AgGaIBr3 (P1)
functional: r2SCAN+rVV10
electric field gradient V_zz at Ag: -2.17 ×10²¹ V/m²
EFG asymmetry parameter η at the Ag site: 0.32
electric field gradient V_zz at Ga: 0.79 ×10²¹ V/m²
EFG asymmetry parameter η at the Ga site: 0.23
Ga quadrupolar coupling constant C_Q (absolute value): 3.27 MHz
highest nuclear quadrupole resonance frequency of gallium: 1.65 MHz

LaAu5Ga2Sn (P4/mmm)
functional: DFT (r2SCAN)
density of electronic states at ε_F: 0.38 per eV per atom